Simulation summary

compound	symmetry	method	result	experiment
Ba2Ta2O7	#12	PET-OMAD-S (machine-learned potential)	isotropic shear modulus μ (Hill approximation) 17.81 GPa; aggregate Young's modulus Y (VRH) 49.64 GPa; Poisson's ratio from the Hill-averaged bulk and shear moduli 0.393; longitudinal sound speed in the polycrystalline material 4.192 km s⁻¹; S-wave velocity of the polycrystalline material 1.758 km s⁻¹; Debye temperature from elastic constants 219.5 K	-
LiMgTeI	#156	DFT (PBEsol)	isotropic shear modulus μ (Hill approximation) 9.25 GPa; aggregate Young's modulus Y (VRH) 24.72 GPa; c11 39.29 GPa; c12 19.00 GPa; c13 14.65 GPa	-
Ga3Al2PSb4	#160	PET-OMAD-S (machine-learned potential)	isotropic shear modulus μ (Hill approximation) 28.06 GPa; aggregate Young's modulus Y (VRH) 71.54 GPa; c11 93.67 GPa; c12 33.13 GPa; c13 28.86 GPa; c33 107.7 GPa	-
LiNbRhIn	#216	PET-OMat-S (machine-learned potential)	isotropic shear modulus μ (Hill approximation) 62.38 GPa; aggregate Young's modulus Y (VRH) 161.8 GPa; c11 188.7 GPa; c12 105.1 GPa; c44 81.57 GPa; Poisson's ratio from the Hill-averaged bulk and shear moduli 0.297	-
CsK2Rb2F5	#12	PET-MAD-S 1.6+D3(BJ) (machine-learned potential)	isotropic shear modulus μ (Hill approximation) 14.40 GPa; aggregate Young's modulus Y (VRH) 37.65 GPa; maximum zone-centre vibrational frequency of the computational cell 256.4 1/cm; mixing energy relative to CsRb4F5 and CsK4F5 in the C2/m structure 2.475 meV/atom; Poisson's ratio from the Hill-averaged bulk and shear moduli 0.308; longitudinal sound speed in the polycrystalline material 3.740 km s⁻¹	-
AuIn4AlTe8	#111	DFT (PBEsol)	isotropic shear modulus μ (Hill approximation) 14.32 GPa; aggregate Young's modulus Y (VRH) 36.69 GPa; c11 40.09 GPa; c12 21.37 GPa; c13 21.99 GPa	-
yttrium orthovanadate	#125	PET-OMAD-S (machine-learned potential)	isotropic shear modulus μ (Hill approximation) 51.68 GPa; aggregate Young's modulus Y (VRH) 138.9 GPa; ΔE relative to I41/amd 76.10 meV/atom; Poisson's ratio from the Hill-averaged bulk and shear moduli 0.344; longitudinal sound speed in the polycrystalline material 6.652 km s⁻¹; S-wave velocity of the polycrystalline material 3.243 km s⁻¹	YVO4 (I41/amd): Young's modulus 133 GPa, Poisson's ratio 0.33 (single crystal, Nd-doped)
Ti2CuC	P63/mmc	SevenNet-l3i5 (machine-learned potential)	isotropic shear modulus μ (Hill approximation) 63.52 GPa; aggregate Young's modulus Y (VRH) 164.1 GPa; c11 245.1 GPa; c12 96.05 GPa; c13 95.75 GPa; c33 150.8 GPa	-
RbNaTeCl6	P312	DFT (PBEsol)	isotropic shear modulus μ (Hill approximation) 3.92 GPa; aggregate Young's modulus Y (VRH) 10.51 GPa; c11 18.68 GPa; c12 11.24 GPa; c13 8.17 GPa	-
Ir7Rh	#225	PET-OMat-S (machine-learned potential)	isotropic shear modulus μ (Hill approximation) 203.5 GPa; aggregate Young's modulus Y (VRH) 504.7 GPa; c11 536.8 GPa; c12 216.7 GPa; c44 239.0 GPa; Poisson's ratio from the Hill-averaged bulk and shear moduli 0.240	-
Mg2Zn2S3Te	P3m1	PET-MAD-S 1.6 (machine-learned potential)	isotropic shear modulus μ (Hill approximation) 22.73 GPa; aggregate Young's modulus Y (VRH) 60.02 GPa; c11 86.31 GPa; c12 39.67 GPa; c13 35.70 GPa; c33 107.5 GPa	-
CsLiSnF6	#149	DFT (PBEsol)	isotropic shear modulus μ (Hill approximation) 10.53 GPa; aggregate Young's modulus Y (VRH) 27.58 GPa; c11 40.43 GPa; c12 17.99 GPa; c13 15.23 GPa	-
cubic titanium(IV) sulfide	#227	PET-OMAD-S (machine-learned potential)	isotropic shear modulus μ (Hill approximation) 28.50 GPa; aggregate Young's modulus Y (VRH) 71.67 GPa; c11 76.19 GPa; c12 35.71 GPa; c44 35.85 GPa; Poisson's ratio from the Hill-averaged bulk and shear moduli 0.257	-
Pb3SSe2	P-3m1	DFT (PBEsol)	isotropic shear modulus μ (Hill approximation) 30.99 GPa; aggregate Young's modulus Y (VRH) 78.41 GPa; c11 95.16 GPa; c12 28.50 GPa; c13 43.43 GPa	-
CoNiB2	#31	PET-OMat-S (machine-learned potential)	isotropic shear modulus μ (Hill approximation) 121.8 GPa; aggregate Young's modulus Y (VRH) 318.7 GPa; Poisson's ratio from the Hill-averaged bulk and shear moduli 0.308; longitudinal sound speed in the polycrystalline material 7.737 km s⁻¹; S-wave velocity of the polycrystalline material 4.076 km s⁻¹; Debye temperature from elastic constants 681.8 K	-
CsLiSeO4	#216	DFT (PBEsol)	isotropic shear modulus μ (Hill approximation) 14.15 GPa; aggregate Young's modulus Y (VRH) 37.58 GPa; c11 46.89 GPa; c12 31.06 GPa; c44 20.88 GPa	-
LiInSn2O6	#146	SevenNet-0+D3(BJ) (machine-learned potential)	isotropic shear modulus μ (Hill approximation) 65.30 GPa; aggregate Young's modulus Y (VRH) 169.4 GPa; c11 239.4 GPa; c12 108.8 GPa; c13 92.27 GPa; c33 195.1 GPa	-
SrMgPd6	P4/mmm	PET-MAD-S 1.6 (machine-learned potential)	isotropic shear modulus μ (Hill approximation) 29.28 GPa; aggregate Young's modulus Y (VRH) 80.21 GPa; c11 127.7 GPa; c12 88.29 GPa; c13 93.36 GPa; c33 119.8 GPa	-
HgP2	#33	PET-OMAD-S (machine-learned potential)	isotropic shear modulus μ (Hill approximation) 30.71 GPa; aggregate Young's modulus Y (VRH) 79.05 GPa; Poisson's ratio from the Hill-averaged bulk and shear moduli 0.287; longitudinal sound speed in the polycrystalline material 3.998 km s⁻¹; S-wave velocity of the polycrystalline material 2.185 km s⁻¹; Debye temperature from elastic constants 256.6 K	-
KAl2NbO6	#146	MACE-MPA-0 (machine-learned potential)	isotropic shear modulus μ (Hill approximation) 52.49 GPa; aggregate Young's modulus Y (VRH) 137.2 GPa; c11 261.5 GPa; c12 120.3 GPa; c13 27.69 GPa; c33 215.4 GPa	-
RbPN2	#227	DFT (PBEsol)	isotropic shear modulus μ (Hill approximation) 115.2 GPa; aggregate Young's modulus Y (VRH) 283.5 GPa; c11 266.3 GPa; c12 129.6 GPa; c44 163.5 GPa	-
Cs2Li2MgZnS4	#21	DFT (PBEsol)	isotropic shear modulus μ (Hill approximation) 20.08 GPa; aggregate Young's modulus Y (VRH) 49.40 GPa; maximum zone-centre vibrational frequency of the computational cell 453.4 1/cm; mixing energy relative to CsLiMgS2 and CsLiZnS2 in the I-4m2 structure 2.796 meV/atom; Poisson's ratio from the Hill-averaged bulk and shear moduli 0.230; longitudinal sound speed in the polycrystalline material 4.006 km s⁻¹	-
Sr2KTl3O4	#8	r2SCAN+D3(BJ)	isotropic shear modulus μ (Hill approximation) 17.85 GPa; aggregate Young's modulus Y (VRH) 46.25 GPa; maximum zone-centre vibrational frequency of the computational cell 435.8 1/cm; mixing energy relative to SrTl2O2 and SrK2O2 in the R-3m structure -76.00 meV/atom; Poisson's ratio from the Hill-averaged bulk and shear moduli 0.296; longitudinal sound speed in the polycrystalline material 2.927 km s⁻¹	-
RbLiTeI6	#149	DFT (PBEsol)	isotropic shear modulus μ (Hill approximation) 3.65 GPa; aggregate Young's modulus Y (VRH) 9.64 GPa; c11 18.37 GPa; c12 8.12 GPa; c13 7.22 GPa	-